Computed values

PtMnCdCuO6 [No. 51] was studied in HSE06, where its computed Eg equals 1.32 eV. Within r²SCAN, Nb12Ta6Bi4O13 [No. 99] is found to have an average volume per atom of 15.8 Å^3/atom. Within r²SCAN, Fe9AsTe7 [No. 99] is found to have an average volume per atom of 24.1 Å^3/atom. Within r2SCAN+rVV10, PdBi3 [Pnma] is found to have an average volume per atom of 27.4 Å^3/atom. GeSi [No. 166] was studied in r²SCAN, where its ΔHf equals 0.01 eV/atom. Ag3Li [No. 221] was studied in r²SCAN, where its shear modulus equals 19 GPa and its modulus of elasticity equals 52 GPa. NiAs-type ScTe [No. 194] was studied in r2SCAN+rVV10, from the Fermi surface, where its average plasma frequency equals 3.21 eV. Within full matrix elements in PBEsol, on HSE06's bands, half-Heusler CoTiSb [No. 216] (carriers: holes) is found to have a μh from full matrix elements of 55 cm2/V·s. MoFeO3 [No. 148] was studied in r2SCAN+U, where its net magnetization equals 0.00 μ_B/atom. Within HSE06, GaIn2ScCa2O8 [No. 12] is found to have a ΔHf of -2.43 eV/atom. Within Boltzmann equation in r2SCAN+rVV10, W2OsTe4 [No. 2] (temperature: 300) is found to have a lattice thermal conductivity (κxx + κyy + κzz)/3 at 300 K (r2SCAN, BTE) of 6.34 W m-1 K-1, a minimum over directions of the lattice thermal conductivity κl at 300 K from r2SCAN Boltzmann transport of 5.79 W m-1 K-1, a ratio of maximum to minimum directional lattice thermal conductivity at 300 K from the Boltzmann transport equation with the r2SCAN functional of 1.17, a mean relative spectral width of the phonon modes at 300 K from Boltzmann transport theory at the r²SCAN level of 0.53 % and a relative coherence contribution to the lattice thermal conductivity at 300 K (BTE, r2SCAN) of 0.85 %. Within r2SCAN+rVV10, GeSbSe [Pnna] is found to have a shear modulus of 12 GPa and a modulus of elasticity of 31 GPa. AuFeLi2O4 [No. 10] was studied in r2SCAN+U, where its net magnetization equals 0.00 μ_B/atom. CuSrBSe3 [No. 4] was studied in HSE06, where its ε(0) equals 9.5. Within r²SCAN, Cs5SnP3 [C2/m] is found to have a computed direct gap Eg^dir of 0.83 eV. Tl2Sb2O(PO4)2 [P21212] was studied in r²SCAN, where its ΔHf equals -1.81 eV/atom. Within r2SCAN+U, Ti16O31 [No. 38] is found to have a net magnetization of 0.00 μ_B/atom. Within PBEsol, CaSrGe3 [No. 62] is found to have a shear modulus of 24 GPa and a modulus of elasticity of 61 GPa. NbAgS2 [No. 160] (carriers: both) was studied in HSE06, where its minimum same-k energy spacing between the topmost valence band and the next near the valence band maximum in HSE06 equals 2.37 eV, its e–h direction contrast at the HSE06 level equals 2.6 and its HSE06 max(⟨me*⟩, ⟨mh*⟩) equals 0.63 m_e. ReMoCaKO8 [No. 13] was studied in r²SCAN, where its computed direct gap Eg^dir equals 3.43 eV. Within r²SCAN, ScSiO2N [No. 12] is found to have an average volume per atom of 10.7 Å^3/atom. Within HSE06, Zn2CdMgSe4 [No. 121] (temperature: 300) is found to have a largest eigenvalue of the κl tensor at 300 K (HSE06 + BTE) of 8.06 W m-1 K-1, an isotopically pure mean κL at 300 K (HSE06, BTE) of 8.23 W m-1 K-1, a four-phonon scattering fraction for heat-carrying phonons at 300 K (BTE, HSE06) of 14.9 %, a Λ50 at 300 K (phonon BTE, HSE06) of 121.5 nm, a κL along a at 300 K (HSE06, BTE) of 8.06 W m-1 K-1 and a bb component of the lattice thermal conductivity tensor at 300 K (BTE with HSE06 force constants) of 8.06 W m-1 K-1. CuC2N3 [Cmcm] was studied in r2SCAN+rVV10, where its average volume per atom equals 12.7 Å^3/atom. Al6ZrHf [No. 107] (spin-orbit: if heavy) was studied in the Boltzmann equation for a metal (r2SCAN, scaled by Ziman's formula, with PBEsol's spin-orbit correction), where its phonon contribution to the resistivity at 77 K from Ziman's formula with the r2SCAN functional and any spin-orbit coupling (SOC) correction equals 1.10 uOhm cm.